[RPBE ΔSCF on r2SCAN+rVV10 geometries] bare Co(0001) surface, surface Co atom (bonded to H and 9 Co; 0.1 Å above the adsorbate-free surface's top heavy atom) beside intact adsorbed SiH(NMe2)3, coverage 1.19 × 10¹⁴ cm⁻² (remark: its lab check passed, but had no case like this; its calibration, in a metal, may not carry over; at best metastable, as a reacted form is lower; about the mean of a spin-split line): E_B(Co 2p3/2) (E_F = 0, calibrated to one experimental line) = 778.16 eV